Computed values

Formula & Space group & Theory & Result \\
\hline
rhombohedral BaYS2 & R-3m, no. 166 & r²SCAN & formation enthalpy -2.29 eV atom⁻¹ \\
rhombohedral CaLu2CF4 & R-3m, no. 166 & r2SCAN, with faces that a learned potential relaxed and DFT didn't & 5 nm particle formation energy from slabs optimized with a machine learning potential rather than DFT -3.152 eV atom⁻¹ \\